DFT results

Nb2CN (P4/nmm, #129), ε_[001] = -1.6%, uniaxial | PET-OMAD-S (machine-learned potential) | energy relative to the unstrained cell: 4.165 meV/atom | uniaxial stress, positive in tension: -7.987 GPa
Li8HfO6 (R-3, #148), +3.6% (0001) biaxial strain, out-of-plane dimension fixed | PET-OMAD-S (machine-learned potential) | energy relative to the unstrained cell: 15.29 meV/atom | mean in-plane stress, positive in tension: 7.164 GPa
MoN (P63/mmc), +3% biaxial strain in the (0001) plane, other dimensions held | PET-OMat-S (machine-learned potential) | energy relative to the unstrained cell: 42.49 meV/atom | mean in-plane stress, positive in tension: 20.74 GPa
Mn2OS (P21/m, #11), -2.4% (100) biaxial strain, out-of-plane dimension fixed | SevenNet-l3i5 (machine-learned potential) (remark: doubtful: it relaxed to a cell whose proportions differ from the given one's by over 8%) | energy relative to the unstrained cell: 11.47 meV/atom | mean in-plane stress, positive in tension: -4.796 GPa
AuTe2I (Pmma, #51), shear strain of +3% between the [010] and [100] directions | DFT (r2SCAN) | energy relative to the unstrained cell: 0.325 meV/atom | shear stress: 0.106 GPa
HfTaAlC (P-3m1, #164), ε_[0001] = +1.2%, uniaxial | PET-MAD-S 1.6 (machine-learned potential) | energy relative to the unstrained cell: 1.537 meV/atom | uniaxial stress, positive in tension: 2.295 GPa
W2MoS3Se3 (Cm), +0.8% biaxial strain in the (001) plane | GFN1-xTB (tight binding) | energy relative to the unstrained cell: 0.935 meV/atom | mean in-plane stress, positive in tension: 1.018 GPa
LaYNb2O8 (C2), -0.5% uniaxial strain along [010] | MACE-MPA-0 (machine-learned potential) | energy relative to the unstrained cell: 0.140 meV/atom | uniaxial stress, positive in tension: -0.679 GPa
WMoCuAl5 (P4/mmm, #123), +1.6% (001) biaxial strain, out-of-plane dimension fixed | DFT (LDA) | energy relative to the unstrained cell: 9.408 meV/atom | mean in-plane stress, positive in tension: 6.339 GPa
Sn2ZnO3 (C2/m, #12), +3% (001) biaxial strain, out-of-plane dimension fixed | DFT (r2SCAN) (remark: doubtful) | energy relative to the unstrained cell: 12.78 meV/atom
PtPdSi2 (Pmn21, #31), +1.6% (001) biaxial strain, out-of-plane dimension fixed | PET-OMat-S (machine-learned potential) | energy relative to the unstrained cell: 8.292 meV/atom | mean in-plane stress, positive in tension: 5.229 GPa
Sr3ZrTi2O9 (P4/mmm), +3% biaxial strain in the (001) plane | rigid-ion Morse (force field) | energy relative to the unstrained cell: 22.11 meV/atom | mean in-plane stress, positive in tension: 8.559 GPa
TaVN2 (P-6m2), +2% biaxial strain in the (0001) plane, other dimensions held | PET-OMAD-S (machine-learned potential) | energy relative to the unstrained cell: 16.66 meV/atom | mean in-plane stress, positive in tension: 13.39 GPa
NbW2Mo (Cmm2, #35), under biaxial strain of -3% in the (010) plane | PET-MAD-S 1.6 (machine-learned potential) | energy relative to the unstrained cell: 32.76 meV/atom | mean in-plane stress, positive in tension: -11.01 GPa
boron nitride (Fmm2, #42), ε_[001] = -2%, uniaxial | GFN1-xTB (tight binding) | energy relative to the unstrained cell: 9.123 meV/atom | uniaxial stress, positive in tension: -15.83 GPa
SnPb2SeTe2 (P-3m1, #164), ε_[11-20] = +1.2%, uniaxial | DFT-PBEsol | energy relative to the unstrained cell: 0.731 meV/atom | uniaxial stress, positive in tension: 0.638 GPa